First-principles data

gas-phase reaction InHBr2 → InBr2 + H; a collision-limit estimate on ωB97M(2)//PBE0-D3(BJ) (remark: not checked against measurements); log10 of an upper bound on the high-pressure rate constant in s⁻¹ at 200 °C: -14.1; log10 of an upper bound on the high-pressure rate constant in s⁻¹ at 300 °C: -8.8; log10 of an upper bound on the high-pressure rate constant in s⁻¹ at 400 °C: -5.0
the gas-phase reaction Co(Me-amd)3 → Co(Me-amd)2 + Me-amd, Me-amd: N,N'-dimethylacetamidinato; a collision-limit estimate on r²SCAN-D4//PBE0-D3(BJ) (remark: not checked against measurements; the functionals disagree widely; a ground state's spin is unsure); log10 of an upper bound on the high-pressure rate constant in s⁻¹ at 200 °C: -2.4; log10 of an upper bound on the high-pressure rate constant in s⁻¹ at 300 °C: 1.9; log10 of an upper bound on the high-pressure rate constant in s⁻¹ at 400 °C: 4.9
gas-phase reaction Ti(MeCp)(NH2)3 → Ti(MeCp)(NH2)2 + NH2; a collision-limit estimate on r²SCAN-D4//PBE0-D3(BJ) (remark: not checked against measurements); log10 of an upper bound on the high-pressure rate constant in s⁻¹ at 200 °C: -16.7; log10 of an upper bound on the high-pressure rate constant in s⁻¹ at 300 °C: -10.6; log10 of an upper bound on the high-pressure rate constant in s⁻¹ at 400 °C: -6.4
the gas-phase reaction HfBr(OMe)3 → HfBr(OMe)2 + OMe; a collision-limit estimate on ωB97M(2)//PBE0-D3(BJ) (remark: not checked against measurements); log10 of an upper bound on the high-pressure rate constant in s⁻¹ at 200 °C: -35.2; log10 of an upper bound on the high-pressure rate constant in s⁻¹ at 300 °C: -25.5; log10 of an upper bound on the high-pressure rate constant in s⁻¹ at 400 °C: -18.8
the gas-phase reaction [Ga(OtBu)]2 → 2 Ga(OtBu); a collision-limit estimate on PBE0-D3(BJ) (remark: not checked against measurements); log10 of an upper bound on the high-pressure rate constant in s⁻¹ at 200 °C: 7.8; log10 of an upper bound on the high-pressure rate constant in s⁻¹ at 300 °C: 9.9; log10 of an upper bound on the high-pressure rate constant in s⁻¹ at 400 °C: 11.3
gas-phase reaction TiCl(OMe)3 → TiCl(OMe)2 + OMe; a collision-limit estimate on ωB97M-V//PBE0-D3(BJ) (remark: not checked against measurements; unsure, as CCSD(T) disagrees); log10 of an upper bound on the high-pressure rate constant in s⁻¹ at 200 °C: -21.1; log10 of an upper bound on the high-pressure rate constant in s⁻¹ at 300 °C: -14.0; log10 of an upper bound on the high-pressure rate constant in s⁻¹ at 400 °C: -8.9
gas-phase reaction SnI → Sn + I; a collision-limit estimate on ωB97M(2)//PBE0-D3(BJ) (remark: not checked against measurements; spin-orbit coupling is treated only roughly); log10 of an upper bound on the high-pressure rate constant in s⁻¹ at 200 °C: -14.0; log10 of an upper bound on the high-pressure rate constant in s⁻¹ at 300 °C: -9.2; log10 of an upper bound on the high-pressure rate constant in s⁻¹ at 400 °C: -5.8
gas-phase reaction Ni(C2H4)(CO)3 → Ni(CO)3 + C2H4; a collision-limit estimate on PBE0-D3(BJ) (remark: not checked against measurements); log10 of an upper bound on the high-pressure rate constant in s⁻¹ at 200 °C: 10.0; log10 of an upper bound on the high-pressure rate constant in s⁻¹ at 300 °C: 11.3; log10 of an upper bound on the high-pressure rate constant in s⁻¹ at 400 °C: 12.2
gas-phase reaction Ga(OAc) → Ga + OAc; a collision-limit estimate on ωB97M-V//PBE0-D3(BJ) (remark: not checked against measurements); log10 of an upper bound on the high-pressure rate constant in s⁻¹ at 200 °C: -34.4; log10 of an upper bound on the high-pressure rate constant in s⁻¹ at 300 °C: -25.5; log10 of an upper bound on the high-pressure rate constant in s⁻¹ at 400 °C: -19.3
gas-phase reaction GeEt4 → GeEt3 + Et; a collision-limit estimate on PBE0-D3(BJ) (remark: not checked against measurements); log10 of an upper bound on the high-pressure rate constant in s⁻¹ at 200 °C: -13.2; log10 of an upper bound on the high-pressure rate constant in s⁻¹ at 300 °C: -7.2; log10 of an upper bound on the high-pressure rate constant in s⁻¹ at 400 °C: -3.1
gas-phase reaction TiCpH3 → TiCpH2 + H; a collision-limit estimate on PBE0-D3(BJ) (remark: not checked against measurements); log10 of an upper bound on the high-pressure rate constant in s⁻¹ at 200 °C: -6.8; log10 of an upper bound on the high-pressure rate constant in s⁻¹ at 300 °C: -2.5; log10 of an upper bound on the high-pressure rate constant in s⁻¹ at 400 °C: 0.6
gas-phase reaction [AlCl2(NEtMe)]2 → 2 AlCl2(NEtMe); a collision-limit estimate on CCSD(T)//PBE0-D3(BJ) (remark: not checked against measurements); log10 of an upper bound on the high-pressure rate constant in s⁻¹ at 200 °C: -8.9; log10 of an upper bound on the high-pressure rate constant in s⁻¹ at 300 °C: -3.6; log10 of an upper bound on the high-pressure rate constant in s⁻¹ at 400 °C: 0.1
gas-phase reaction NbF5(SMe2) → NbF5 + Me2S; a collision-limit estimate on CCSD(T)//PBE0-D3(BJ) (remark: not checked against measurements); log10 of an upper bound on the high-pressure rate constant in s⁻¹ at 200 °C: 7.9; log10 of an upper bound on the high-pressure rate constant in s⁻¹ at 300 °C: 9.6; log10 of an upper bound on the high-pressure rate constant in s⁻¹ at 400 °C: 10.8
gas-phase reaction In(NH2)2(NMe2) → In(NH2)(NMe2) + NH2; a collision-limit estimate on CCSD(T)//PBE0-D3(BJ) (remark: not checked against measurements); log10 of an upper bound on the high-pressure rate constant in s⁻¹ at 200 °C: -14.5; log10 of an upper bound on the high-pressure rate constant in s⁻¹ at 300 °C: -8.8; log10 of an upper bound on the high-pressure rate constant in s⁻¹ at 400 °C: -4.8
the gas-phase reaction TiH(OMe)3 → Ti(OMe)3 + H; a collision-limit estimate on r²SCAN-D4//PBE0-D3(BJ) (remark: not checked against measurements); log10 of an upper bound on the high-pressure rate constant in s⁻¹ at 200 °C: -10.4; log10 of an upper bound on the high-pressure rate constant in s⁻¹ at 300 °C: -5.4; log10 of an upper bound on the high-pressure rate constant in s⁻¹ at 400 °C: -1.8
the gas-phase reaction TaOF3 → TaOF2 + F; a collision-limit estimate on CCSD(T)//PBE0-D3(BJ) (remark: not checked against measurements); log10 of an upper bound on the high-pressure rate constant in s⁻¹ at 200 °C: -51.4; log10 of an upper bound on the high-pressure rate constant in s⁻¹ at 300 °C: -39.3; log10 of an upper bound on the high-pressure rate constant in s⁻¹ at 400 °C: -30.9